DFT results

Task: estimate the r2SCAN on HSE06 geometries result for Si on Ga's site next to a vacancy of As in zinc-blende GaAs (space group F-43m) (charge +1, spin 1/2, about Cs symmetry, nucleus: As with 1 Si at 2.39 Å and 3 Ga at 2.48 to 2.49 Å, 2.39 Å from the atom with the most spin, mean of 2 alike) (remark: this charge is never the stable one).
Answer: ⁷⁵As nuclear quadrupole coupling constant 58.2 MHz and net spin within the atom's Voronoi cell 0.049 electrons